First-principles data

DFT (PBEsol) run on double perovskite Ba₂InO₆Ta finished: lowest zone-center optical phonon frequency (negative if imaginary) = -35.42 cm⁻¹, ε_∞ (isotropic average) = 4.754, directionally averaged long-wavelength refractive index = 2.180, Δn (n_e − n_o) = 0.000
revTPSS run on cubic WPt₃ intermetallic (#221) (remark: doubtful: it includes the strain energy of another functional's geometry) finished: E_form = -0.03 eV atom⁻¹
MACE-MPA-0 (machine-learned potential) run on tetragonal HfN₂OZr (#107), +0.5% [110] uniaxial strain finished: strain energy = 0.268 meV atom⁻¹, uniaxial stress (tension positive) = 0.962 GPa
DFT (PBEsol) run on BaSr3Zn2 (P4mm) finished: lowest zone-center optical phonon frequency (negative if imaginary) = 32.56 cm⁻¹
OFR2 run on orthorhombic Cs₂CaS₂ (cesium calcium sulfide) (#72) finished: computed band gap E_g = 2.77 eV
optPBE-vdW run on tetragonal GaN₄PZn₂ (#82) finished: hole conductivity effective mass (directional harmonic mean) = 1.047 m0, polycrystalline shear modulus in the Voigt-Reuss-Hill approximation = 100.6 GPa, polycrystalline Young's modulus (Hill) = 253.2 GPa, elastic stiffness constant C11 = 265.0 GPa, elastic stiffness constant C12 = 119.7 GPa
PET-OMAD-S (machine-learned potential) run on cubic Sr₂Ge (strontium germanide) (#225) finished: polycrystalline shear modulus in the Voigt-Reuss-Hill approximation = 12.26 GPa, polycrystalline Young's modulus (Hill) = 31.41 GPa, elastic stiffness constant C11 = 53.62 GPa, elastic stiffness constant C12 = 9.07 GPa, elastic stiffness constant C44 = 8.03 GPa, max. Γ phonon freq. (computed cell) = 133.1 cm⁻¹
HSEsol run on monoclinic TaIr₂ intermetallic (#10) finished: computed band gap E_g = 0.00 eV
MACE-MPA-0 (machine-learned potential) run on tetragonal GeNb₂SiV₂ (#99) finished: E_form = -0.52 eV atom⁻¹
HSE06 hybrid DFT run on orthorhombic BaMgSe₂ (barium magnesium selenide) (#59) finished: cell volume per atom = 28.8 Å3/atom
rVV10 run on rhombohedral Br₂Pb₂S (#166) (remark: without LO-TO splitting) finished: ω_max(Γ) = 206 cm⁻¹
DFT (PBEsol) run on Cu4Ni2Sn3Sb3 (R32) finished: cell volume per atom = 17.9 Å3/atom